Relaxed structures from a DFT study of the etch step *RuF4 + *F → RuF5(g) (the Ru is an adatom, and takes F from the terrace) on Ru(10-10) with 4.4 F per nm² on its terrace

They can include metastable forms and reference structures, such as a clean host or a free molecule. Learned potentials proposed many of the starting structures, and made any amorphous part.

A slab (F8Ru65), relaxed in r2SCAN+rVV10 with the first 32 atoms held:
73
Lattice="10.788 0 0 -5.394 8.5036 0 0 0 22.5" pbc="T T F"
Ru 0 1.063 6
Ru 2.697 1.063 6
Ru 5.394 1.063 6
Ru 8.091 1.063 6
Ru -2.697 5.315 6
Ru 0 5.315 6
Ru 2.697 5.315 6
Ru 5.394 5.315 6
Ru -1.349 3.189 6.779
Ru 1.349 3.189 6.779
Ru 4.046 3.189 6.779
Ru 6.743 3.189 6.779
Ru -4.045 7.441 6.779
Ru -1.348 7.441 6.779
Ru 1.349 7.441 6.779
Ru 4.046 7.441 6.779
Ru 1.349 1.063 8.336
Ru 4.045 1.063 8.336
Ru 6.743 1.063 8.336
Ru 9.44 1.063 8.336
Ru -1.349 5.315 8.336
Ru 1.349 5.315 8.336
Ru 4.046 5.315 8.336
Ru 6.743 5.315 8.336
Ru 0 3.189 9.114
Ru 2.697 3.189 9.114
Ru 5.394 3.189 9.114
Ru 8.091 3.189 9.114
Ru -2.697 7.441 9.114
Ru 0 7.441 9.114
Ru 2.697 7.441 9.114
Ru 5.394 7.441 9.114
Ru -0.008 1.064 10.71
Ru 2.699 1.06 10.691
Ru 5.4 1.065 10.71
Ru 8.093 1.065 10.73
Ru -2.689 5.312 10.708
Ru -0.006 5.317 10.695
Ru 2.701 5.315 10.692
Ru 5.389 5.32 10.698
Ru -1.343 3.176 11.501
Ru 1.344 3.195 11.455
Ru 4.038 3.188 11.478
Ru 6.743 3.169 11.492
Ru -1.332 7.445 11.476
Ru 1.354 7.42 11.482
Ru 4.039 7.437 11.479
Ru -4.044 7.458 11.465
Ru 6.729 1.007 12.998
Ru 1.375 1.101 12.976
Ru 4.031 1.061 12.995
Ru 9.438 1.05 13.013
Ru -1.402 5.337 12.979
Ru 1.334 5.305 12.961
Ru 4.11 5.314 12.974
Ru 6.736 5.346 12.965
Ru 5.424 3.194 13.713
Ru 8.025 3.21 13.725
Ru -2.722 7.472 13.715
Ru 0.006 3.205 13.755
Ru 2.7 3.233 13.763
Ru 2.711 7.328 13.801
Ru -0.036 7.405 13.803
Ru 5.488 7.469 13.777
F 6.581 0.242 14.985
F 9.524 0.194 14.984
F 6.719 3.154 15.363
F -3.956 7.319 15.387
Ru 1.318 4.665 15.456
F -0.021 6.174 15.511
F 2.641 6.175 15.539
F -0.013 3.2 15.816
F 2.648 3.2 15.824

A slab (F8Ru65), relaxed in r2SCAN+rVV10 with the first 32 atoms held:
73
Lattice="10.788 0 0 -5.394 8.5036 0 0 0 22.5" pbc="T T F"
Ru 0 1.063 6
Ru 2.697 1.063 6
Ru 5.394 1.063 6
Ru 8.091 1.063 6
Ru -2.697 5.315 6
Ru 0 5.315 6
Ru 2.697 5.315 6
Ru 5.394 5.315 6
Ru -1.349 3.189 6.779
Ru 1.349 3.189 6.779
Ru 4.046 3.189 6.779
Ru 6.743 3.189 6.779
Ru -4.045 7.441 6.779
Ru -1.348 7.441 6.779
Ru 1.349 7.441 6.779
Ru 4.046 7.441 6.779
Ru 1.349 1.063 8.336
Ru 4.045 1.063 8.336
Ru 6.743 1.063 8.336
Ru 9.44 1.063 8.336
Ru -1.349 5.315 8.336
Ru 1.349 5.315 8.336
Ru 4.046 5.315 8.336
Ru 6.743 5.315 8.336
Ru 0 3.189 9.114
Ru 2.697 3.189 9.114
Ru 5.394 3.189 9.114
Ru 8.091 3.189 9.114
Ru -2.697 7.441 9.114
Ru 0 7.441 9.114
Ru 2.697 7.441 9.114
Ru 5.394 7.441 9.114
Ru 0.006 1.061 10.708
Ru 2.689 1.063 10.719
Ru 5.387 1.055 10.701
Ru 8.088 1.057 10.69
Ru -2.702 5.316 10.706
Ru 0.005 5.309 10.696
Ru 2.684 5.315 10.715
Ru 5.395 5.311 10.696
Ru -1.349 3.171 11.465
Ru 1.351 3.208 11.49
Ru 4.036 3.2 11.492
Ru 6.725 3.187 11.472
Ru 4.054 7.438 11.455
Ru -4.057 7.464 11.482
Ru -1.351 7.451 11.474
Ru 1.359 7.454 11.496
Ru -1.379 5.288 12.949
Ru 9.426 1.025 12.982
Ru 1.356 1.083 13.01
Ru 4.072 1.091 12.979
Ru 6.729 1.091 13.004
Ru 1.296 5.347 13.004
Ru 4.055 5.309 12.962
Ru 6.789 5.335 12.968
Ru 8.103 3.136 13.708
Ru -2.665 7.42 13.717
Ru -0.106 3.142 13.768
Ru 2.712 3.224 13.796
Ru 5.421 3.187 13.761
Ru -0.039 7.438 13.771
Ru 2.732 7.447 13.766
Ru 5.414 7.4 13.76
F 0.609 5.822 14.946
F 1.333 1.973 15.001
F -1.462 3.407 15.365
Ru 4.104 5.906 15.447
F -1.445 7.769 15.351
F 2.832 4.356 15.528
F 5.412 4.36 15.5
F 2.8 7.395 15.827
F 5.417 7.39 15.818

A slab (F8Ru65, net moment 0.9 μB), relaxed in r2SCAN+rVV10 with the first 32 atoms held:
73
Lattice="10.788 0 0 -5.394 8.5036 0 0 0 22.5" pbc="T T F"
Ru 0 1.063 6
Ru 2.697 1.063 6
Ru 5.394 1.063 6
Ru 8.091 1.063 6
Ru -2.697 5.315 6
Ru 0 5.315 6
Ru 2.697 5.315 6
Ru 5.394 5.315 6
Ru -1.349 3.189 6.779
Ru 1.349 3.189 6.779
Ru 4.046 3.189 6.779
Ru 6.743 3.189 6.779
Ru -4.045 7.441 6.779
Ru -1.348 7.441 6.779
Ru 1.349 7.441 6.779
Ru 4.046 7.441 6.779
Ru 1.349 1.063 8.336
Ru 4.045 1.063 8.336
Ru 6.743 1.063 8.336
Ru 9.44 1.063 8.336
Ru -1.349 5.315 8.336
Ru 1.349 5.315 8.336
Ru 4.046 5.315 8.336
Ru 6.743 5.315 8.336
Ru 0 3.189 9.114
Ru 2.697 3.189 9.114
Ru 5.394 3.189 9.114
Ru 8.091 3.189 9.114
Ru -2.697 7.441 9.114
Ru 0 7.441 9.114
Ru 2.697 7.441 9.114
Ru 5.394 7.441 9.114
Ru 0.005 1.061 10.708
Ru 2.689 1.065 10.716
Ru 5.389 1.055 10.7
Ru 8.089 1.057 10.69
Ru -2.701 5.316 10.701
Ru 0.006 5.309 10.694
Ru 2.684 5.315 10.713
Ru 5.396 5.31 10.695
Ru -1.35 3.173 11.466
Ru 1.352 3.207 11.489
Ru 4.036 3.201 11.491
Ru 6.729 3.185 11.472
Ru 4.054 7.436 11.456
Ru -4.055 7.462 11.482
Ru -1.352 7.452 11.473
Ru 1.36 7.452 11.495
Ru -1.378 5.292 12.945
Ru 9.426 1.023 12.976
Ru 1.354 1.082 13.007
Ru 4.073 1.092 12.976
Ru 6.727 1.084 13
Ru 1.299 5.345 13.001
Ru 4.053 5.309 12.961
Ru 6.79 5.33 12.963
Ru 8.101 3.151 13.712
Ru -2.667 7.43 13.719
Ru -0.103 3.143 13.768
Ru 2.712 3.221 13.794
Ru 5.421 3.188 13.758
Ru -0.034 7.436 13.772
Ru 5.415 7.396 13.759
Ru 2.731 7.45 13.766
F 0.611 5.815 14.945
F 1.345 1.962 14.999
F -1.457 3.366 15.371
Ru 4.104 5.903 15.445
F -1.439 7.744 15.356
F 2.834 4.353 15.528
F 5.413 4.357 15.5
F 2.798 7.39 15.826
F 5.417 7.389 15.817

A slab (F8Ru65), relaxed in r2SCAN+rVV10 with the first 32 atoms held:
73
Lattice="10.788 0 0 -5.394 8.5036 0 0 0 22.5" pbc="T T F"
Ru 0 1.063 6
Ru 2.697 1.063 6
Ru 5.394 1.063 6
Ru 8.091 1.063 6
Ru -2.697 5.315 6
Ru 0 5.315 6
Ru 2.697 5.315 6
Ru 5.394 5.315 6
Ru -1.349 3.189 6.779
Ru 1.349 3.189 6.779
Ru 4.046 3.189 6.779
Ru 6.743 3.189 6.779
Ru -4.045 7.441 6.779
Ru -1.348 7.441 6.779
Ru 1.349 7.441 6.779
Ru 4.046 7.441 6.779
Ru 1.349 1.063 8.336
Ru 4.045 1.063 8.336
Ru 6.743 1.063 8.336
Ru 9.44 1.063 8.336
Ru -1.349 5.315 8.336
Ru 1.349 5.315 8.336
Ru 4.046 5.315 8.336
Ru 6.743 5.315 8.336
Ru 0 3.189 9.114
Ru 2.697 3.189 9.114
Ru 5.394 3.189 9.114
Ru 8.091 3.189 9.114
Ru -2.697 7.441 9.114
Ru 0 7.441 9.114
Ru 2.697 7.441 9.114
Ru 5.394 7.441 9.114
Ru 0.008 1.058 10.708
Ru 2.692 1.054 10.714
Ru 5.391 1.064 10.705
Ru 8.091 1.061 10.687
Ru -2.705 5.313 10.701
Ru -0.002 5.31 10.702
Ru 2.695 5.311 10.693
Ru 5.406 5.314 10.717
Ru -1.349 3.168 11.465
Ru 1.358 3.195 11.476
Ru 4.043 3.199 11.492
Ru 6.733 3.198 11.491
Ru 4.042 7.435 11.454
Ru -4.056 7.46 11.506
Ru -1.352 7.451 11.476
Ru 1.361 7.457 11.467
Ru -1.319 5.282 12.95
Ru 9.41 1.021 12.982
Ru 1.364 1.083 13.006
Ru 4.056 1.094 12.975
Ru 6.735 1.086 13.005
Ru 4.047 5.307 12.963
Ru 6.795 5.333 13.004
Ru 1.298 5.357 12.966
Ru 8.138 3.102 13.724
Ru -0.008 7.432 13.715
Ru -0.056 3.17 13.757
Ru 2.69 3.234 13.781
Ru 5.414 3.186 13.779
Ru -2.634 7.434 13.769
Ru 2.673 7.379 13.771
Ru 5.349 7.461 13.757
F -3.273 5.818 14.936
F 1.342 1.957 14.997
F -1.238 7.773 15.347
F -1.403 3.414 15.362
Ru 4.048 5.907 15.449
F 5.314 4.326 15.514
F 2.736 4.39 15.521
F 2.738 7.391 15.829
F 5.353 7.398 15.816

A slab (F8Ru65, net moment 0.5 μB), relaxed in r2SCAN+rVV10 with the first 32 atoms held:
73
Lattice="10.788 0 0 -5.394 8.5036 0 0 0 22.5" pbc="T T F"
Ru 0 1.063 6
Ru 2.697 1.063 6
Ru 5.394 1.063 6
Ru 8.091 1.063 6
Ru -2.697 5.315 6
Ru 0 5.315 6
Ru 2.697 5.315 6
Ru 5.394 5.315 6
Ru -1.349 3.189 6.779
Ru 1.349 3.189 6.779
Ru 4.046 3.189 6.779
Ru 6.743 3.189 6.779
Ru -4.045 7.441 6.779
Ru -1.348 7.441 6.779
Ru 1.349 7.441 6.779
Ru 4.046 7.441 6.779
Ru 1.349 1.063 8.336
Ru 4.045 1.063 8.336
Ru 6.743 1.063 8.336
Ru 9.44 1.063 8.336
Ru -1.349 5.315 8.336
Ru 1.349 5.315 8.336
Ru 4.046 5.315 8.336
Ru 6.743 5.315 8.336
Ru 0 3.189 9.114
Ru 2.697 3.189 9.114
Ru 5.394 3.189 9.114
Ru 8.091 3.189 9.114
Ru -2.697 7.441 9.114
Ru 0 7.441 9.114
Ru 2.697 7.441 9.114
Ru 5.394 7.441 9.114
Ru 0.007 1.058 10.708
Ru 2.692 1.055 10.712
Ru 5.392 1.065 10.703
Ru 8.091 1.06 10.688
Ru -2.704 5.314 10.699
Ru -0.001 5.311 10.698
Ru 2.695 5.311 10.691
Ru 5.406 5.314 10.715
Ru -1.35 3.171 11.465
Ru 1.358 3.194 11.474
Ru 4.044 3.199 11.491
Ru 6.734 3.198 11.49
Ru 4.042 7.434 11.454
Ru -4.055 7.46 11.507
Ru -1.351 7.452 11.474
Ru 1.361 7.454 11.467
Ru -1.315 5.287 12.946
Ru 9.412 1.02 12.977
Ru 1.362 1.082 13.006
Ru 4.055 1.094 12.974
Ru 6.734 1.083 13
Ru 4.046 5.307 12.962
Ru 6.795 5.333 13.002
Ru 1.301 5.351 12.963
Ru 8.133 3.115 13.726
Ru -0.007 7.439 13.719
Ru -0.054 3.177 13.756
Ru 2.691 3.231 13.78
Ru 5.414 3.186 13.775
Ru -2.639 7.431 13.769
Ru 2.674 7.382 13.769
Ru 5.351 7.458 13.757
F -3.282 5.816 14.938
F 1.351 1.952 14.996
F -1.4 3.386 15.364
Ru 4.047 5.905 15.447
F -1.242 7.755 15.35
F 5.313 4.323 15.513
F 2.736 4.387 15.521
F 2.733 7.386 15.828
F 5.35 7.399 15.815

A slab (F8Ru65, net moment 0.8 μB), relaxed in r2SCAN+rVV10 with the first 32 atoms held:
73
Lattice="10.788 0 0 -5.394 8.5036 0 0 0 22.5" pbc="T T F"
Ru 0 1.063 6
Ru 2.697 1.063 6
Ru 5.394 1.063 6
Ru 8.091 1.063 6
Ru -2.697 5.315 6
Ru 0 5.315 6
Ru 2.697 5.315 6
Ru 5.394 5.315 6
Ru -1.349 3.189 6.779
Ru 1.349 3.189 6.779
Ru 4.046 3.189 6.779
Ru 6.743 3.189 6.779
Ru -4.045 7.441 6.779
Ru -1.348 7.441 6.779
Ru 1.349 7.441 6.779
Ru 4.046 7.441 6.779
Ru 1.349 1.063 8.336
Ru 4.045 1.063 8.336
Ru 6.743 1.063 8.336
Ru 9.44 1.063 8.336
Ru -1.349 5.315 8.336
Ru 1.349 5.315 8.336
Ru 4.046 5.315 8.336
Ru 6.743 5.315 8.336
Ru 0 3.189 9.114
Ru 2.697 3.189 9.114
Ru 5.394 3.189 9.114
Ru 8.091 3.189 9.114
Ru -2.697 7.441 9.114
Ru 0 7.441 9.114
Ru 2.697 7.441 9.114
Ru 5.394 7.441 9.114
Ru -0.007 1.064 10.71
Ru 2.7 1.062 10.69
Ru 5.399 1.064 10.707
Ru 8.093 1.064 10.726
Ru -2.689 5.312 10.704
Ru -0.007 5.316 10.694
Ru 2.703 5.315 10.691
Ru 5.389 5.32 10.695
Ru -1.346 3.176 11.501
Ru 1.344 3.197 11.455
Ru 4.039 3.19 11.477
Ru 6.744 3.168 11.489
Ru -1.335 7.446 11.475
Ru 1.354 7.421 11.484
Ru 4.039 7.438 11.478
Ru -4.043 7.458 11.466
Ru 6.727 1.006 12.996
Ru 1.375 1.104 12.972
Ru 4.029 1.064 12.988
Ru 9.44 1.051 13.011
Ru -1.398 5.339 12.973
Ru 1.336 5.305 12.96
Ru 4.106 5.318 12.969
Ru 6.735 5.344 12.958
Ru 5.419 3.194 13.717
Ru 8.03 3.207 13.73
Ru -2.722 7.461 13.718
Ru 0.005 3.206 13.753
Ru 2.7 3.232 13.763
Ru 2.71 7.331 13.798
Ru -0.035 7.407 13.799
Ru 5.486 7.461 13.773
F 9.502 0.195 14.98
F 6.553 0.262 14.985
F 6.718 3.177 15.365
F -3.96 7.343 15.388
Ru 1.318 4.669 15.454
F -0.019 6.178 15.512
F 2.639 6.179 15.539
F -0.012 3.2 15.814
F 2.651 3.205 15.823

A slab (F3Ru64, net moment 0.1 μB), relaxed in r2SCAN+rVV10 with the first 32 atoms held:
67
Lattice="10.788 0 0 -5.394 8.5036 0 0 0 22.5" pbc="T T F"
Ru 0 1.063 6
Ru 2.697 1.063 6
Ru 5.394 1.063 6
Ru 8.091 1.063 6
Ru -2.697 5.315 6
Ru 0 5.315 6
Ru 2.697 5.315 6
Ru 5.394 5.315 6
Ru -1.349 3.189 6.779
Ru 1.349 3.189 6.779
Ru 4.046 3.189 6.779
Ru 6.743 3.189 6.779
Ru -4.045 7.441 6.779
Ru -1.348 7.441 6.779
Ru 1.349 7.441 6.779
Ru 4.046 7.441 6.779
Ru 1.349 1.063 8.336
Ru 4.045 1.063 8.336
Ru 6.743 1.063 8.336
Ru 9.44 1.063 8.336
Ru -1.349 5.315 8.336
Ru 1.349 5.315 8.336
Ru 4.046 5.315 8.336
Ru 6.743 5.315 8.336
Ru 0 3.189 9.114
Ru 2.697 3.189 9.114
Ru 5.394 3.189 9.114
Ru 8.091 3.189 9.114
Ru -2.697 7.441 9.114
Ru 0 7.441 9.114
Ru 2.697 7.441 9.114
Ru 5.394 7.441 9.114
Ru -0.009 1.059 10.712
Ru 2.698 1.057 10.695
Ru 5.395 1.064 10.695
Ru 8.097 1.062 10.707
Ru -2.693 5.314 10.701
Ru -0.006 5.313 10.701
Ru 2.703 5.315 10.694
Ru 5.394 5.316 10.695
Ru -1.347 3.178 11.491
Ru 1.347 3.199 11.472
Ru 4.045 3.188 11.468
Ru 6.745 3.188 11.468
Ru -4.047 7.45 11.474
Ru -1.345 7.442 11.469
Ru 1.347 7.433 11.471
Ru 4.043 7.434 11.467
Ru 6.724 1.044 12.979
Ru 1.358 1.089 12.99
Ru 4.046 1.063 13.004
Ru 9.44 1.055 13.011
Ru -1.358 5.315 13.003
Ru 1.351 5.336 13.005
Ru 4.06 5.303 12.997
Ru 6.749 5.336 12.96
Ru 0.032 3.196 13.7
Ru 2.69 3.193 13.69
Ru 5.416 3.198 13.737
Ru 8.049 3.187 13.734
Ru -0.008 7.443 13.699
Ru 2.666 7.404 13.726
Ru -2.692 7.454 13.743
Ru 5.43 7.411 13.778
F 9.355 0.004 15.055
F 6.727 3.216 15.377
F -3.97 7.341 15.383

A slab (F8Ru65, net moment 0.3 μB), relaxed in r2SCAN+rVV10 with the first 32 atoms held:
73
Lattice="10.788 0 0 -5.394 8.5036 0 0 0 22.5" pbc="T T F"
Ru 0 1.063 6
Ru 2.697 1.063 6
Ru 5.394 1.063 6
Ru 8.091 1.063 6
Ru -2.697 5.315 6
Ru 0 5.315 6
Ru 2.697 5.315 6
Ru 5.394 5.315 6
Ru -1.349 3.189 6.779
Ru 1.349 3.189 6.779
Ru 4.046 3.189 6.779
Ru 6.743 3.189 6.779
Ru -4.045 7.441 6.779
Ru -1.348 7.441 6.779
Ru 1.349 7.441 6.779
Ru 4.046 7.441 6.779
Ru 1.349 1.063 8.336
Ru 4.045 1.063 8.336
Ru 6.743 1.063 8.336
Ru 9.44 1.063 8.336
Ru -1.349 5.315 8.336
Ru 1.349 5.315 8.336
Ru 4.046 5.315 8.336
Ru 6.743 5.315 8.336
Ru 0 3.189 9.114
Ru 2.697 3.189 9.114
Ru 5.394 3.189 9.114
Ru 8.091 3.189 9.114
Ru -2.697 7.441 9.114
Ru 0 7.441 9.114
Ru 2.697 7.441 9.114
Ru 5.394 7.441 9.114
Ru -0.004 1.068 10.717
Ru 2.694 1.068 10.699
Ru 5.396 1.066 10.699
Ru 8.101 1.068 10.713
Ru -2.688 5.315 10.705
Ru -0.008 5.317 10.696
Ru 2.704 5.316 10.692
Ru 5.388 5.32 10.699
Ru -1.341 3.168 11.504
Ru 1.345 3.202 11.457
Ru 4.035 3.176 11.485
Ru 6.745 3.174 11.486
Ru -1.342 7.439 11.472
Ru 1.354 7.432 11.478
Ru 4.041 7.431 11.473
Ru -4.045 7.455 11.477
Ru 4.058 1.03 13.002
Ru 6.723 0.999 12.976
Ru 9.431 1.033 13.01
Ru 1.371 1.116 12.984
Ru -1.4 5.31 12.972
Ru 1.346 5.325 12.952
Ru 4.097 5.294 12.969
Ru 6.743 5.338 12.965
Ru 5.426 3.194 13.725
Ru 8.032 3.191 13.729
Ru -2.715 7.479 13.73
Ru 0.009 3.242 13.764
Ru 2.694 3.256 13.772
Ru -0.022 7.434 13.771
Ru 2.696 7.393 13.79
Ru 5.459 7.443 13.775
F 9.454 0.186 14.99
F 6.721 3.139 15.367
F -3.969 7.319 15.373
Ru 1.325 4.705 15.507
F 2.657 6.242 15.485
F -0.016 6.264 15.457
F -0.005 3.212 15.798
F 2.659 3.225 15.81
F 1.295 5.039 17.345

A slab (F8Ru65), relaxed in r2SCAN+rVV10 with the first 32 atoms held:
73
Lattice="10.788 0 0 -5.394 8.5036 0 0 0 22.5" pbc="T T F"
Ru 0 1.063 6
Ru 2.697 1.063 6
Ru 5.394 1.063 6
Ru 8.091 1.063 6
Ru -2.697 5.315 6
Ru 0 5.315 6
Ru 2.697 5.315 6
Ru 5.394 5.315 6
Ru -1.349 3.189 6.779
Ru 1.349 3.189 6.779
Ru 4.046 3.189 6.779
Ru 6.743 3.189 6.779
Ru -4.045 7.441 6.779
Ru -1.348 7.441 6.779
Ru 1.349 7.441 6.779
Ru 4.046 7.441 6.779
Ru 1.349 1.063 8.336
Ru 4.045 1.063 8.336
Ru 6.743 1.063 8.336
Ru 9.44 1.063 8.336
Ru -1.349 5.315 8.336
Ru 1.349 5.315 8.336
Ru 4.046 5.315 8.336
Ru 6.743 5.315 8.336
Ru 0 3.189 9.114
Ru 2.697 3.189 9.114
Ru 5.394 3.189 9.114
Ru 8.091 3.189 9.114
Ru -2.697 7.441 9.114
Ru 0 7.441 9.114
Ru 2.697 7.441 9.114
Ru 5.394 7.441 9.114
Ru 0.001 1.067 10.712
Ru 2.692 1.065 10.701
Ru 5.399 1.064 10.701
Ru 8.091 1.067 10.712
Ru -2.701 5.318 10.708
Ru 0.005 5.317 10.708
Ru 2.69 5.316 10.691
Ru 5.401 5.316 10.691
Ru -1.348 3.157 11.496
Ru 1.355 3.187 11.487
Ru 4.045 3.197 11.452
Ru 6.736 3.187 11.487
Ru -4.054 7.441 11.482
Ru 1.357 7.441 11.482
Ru 4.046 7.425 11.463
Ru -1.348 7.455 11.472
Ru 4.046 5.301 12.945
Ru 1.353 1.043 12.994
Ru 6.738 1.043 12.994
Ru 9.44 0.994 12.991
Ru 4.046 1.114 12.985
Ru -1.348 5.318 12.966
Ru 1.292 5.333 12.981
Ru 6.799 5.332 12.981
Ru -0.026 3.181 13.73
Ru 8.117 3.179 13.729
Ru -2.641 7.479 13.731
Ru -0.056 7.478 13.731
Ru 2.697 3.239 13.761
Ru 5.394 3.239 13.761
Ru 2.676 7.385 13.8
Ru 5.414 7.385 13.8
F 9.44 0.187 14.987
F -1.348 3.167 15.353
F -1.348 7.414 15.372
Ru 4.045 4.665 15.503
F 2.673 6.184 15.468
F 5.415 6.185 15.468
F 2.697 3.195 15.797
F 5.392 3.195 15.798
F 4.044 5.001 17.341

A slab (F8Ru65, net moment 0.4 μB), relaxed in r2SCAN+rVV10 with the first 32 atoms held:
73
Lattice="10.788 0 0 -5.394 8.5036 0 0 0 22.5" pbc="T T F"
Ru 0 1.063 6
Ru 2.697 1.063 6
Ru 5.394 1.063 6
Ru 8.091 1.063 6
Ru -2.697 5.315 6
Ru 0 5.315 6
Ru 2.697 5.315 6
Ru 5.394 5.315 6
Ru -1.349 3.189 6.779
Ru 1.349 3.189 6.779
Ru 4.046 3.189 6.779
Ru 6.743 3.189 6.779
Ru -4.045 7.441 6.779
Ru -1.348 7.441 6.779
Ru 1.349 7.441 6.779
Ru 4.046 7.441 6.779
Ru 1.349 1.063 8.336
Ru 4.045 1.063 8.336
Ru 6.743 1.063 8.336
Ru 9.44 1.063 8.336
Ru -1.349 5.315 8.336
Ru 1.349 5.315 8.336
Ru 4.046 5.315 8.336
Ru 6.743 5.315 8.336
Ru 0 3.189 9.114
Ru 2.697 3.189 9.114
Ru 5.394 3.189 9.114
Ru 8.091 3.189 9.114
Ru -2.697 7.441 9.114
Ru 0 7.441 9.114
Ru 2.697 7.441 9.114
Ru 5.394 7.441 9.114
Ru 0.004 1.069 10.71
Ru 2.698 1.071 10.729
Ru 5.384 1.068 10.708
Ru 8.092 1.066 10.695
Ru -2.689 5.315 10.69
Ru -0.004 5.315 10.689
Ru 2.702 5.314 10.695
Ru 5.387 5.313 10.696
Ru -1.334 3.186 11.478
Ru 1.352 3.188 11.484
Ru 4.037 3.176 11.502
Ru 6.741 3.181 11.484
Ru -4.045 7.444 11.465
Ru -1.35 7.435 11.478
Ru 1.344 7.433 11.467
Ru 4.039 7.442 11.474
Ru 6.762 1.003 12.971
Ru 1.332 1.091 13.014
Ru 4.069 1.056 13.012
Ru 9.397 1.059 12.994
Ru -1.39 5.303 12.968
Ru 1.348 5.332 12.952
Ru 4.099 5.325 12.973
Ru 6.743 5.344 12.976
Ru 5.458 3.193 13.731
Ru 8.058 3.189 13.723
Ru -2.727 7.381 13.724
Ru 5.389 7.439 13.704
Ru -0.006 3.268 13.774
Ru 2.699 3.267 13.772
Ru 0.001 7.411 13.786
Ru 2.716 7.433 13.766
F 1.217 0.133 15.006
F 4.095 0.219 14.98
F 6.771 3.17 15.372
Ru 1.369 4.72 15.51
F 0.043 6.262 15.487
F 2.703 6.286 15.467
F 0.035 3.24 15.81
F 2.688 3.218 15.802
F 1.394 5.051 17.351
